{"compound": "PbMg2HgTe4 (lead magnesium mercury telluride)", "space_group": "#10", "method": "PET-OMat-S (machine-learned potential)", "ω_max(Γ) of the simulation cell [cm^-1]": 247.8}
{"compound": "FeCaOTe", "space_group": "#11", "system": "lattice fixed to that of CaFeOSe", "method": "DFT (PBEsol)", "ω_max(Γ) of the simulation cell [cm^-1]": 541.2}